{"formula": "Al4In2As3Sb3", "sg": "P3m1, #156", "xc": "PET-OMAD-S+D3(BJ) (machine-learned potential)", "lowest Γ-point phonon frequency excluding acoustic modes (imaginary reported as negative) [cm^-1]": 26.80}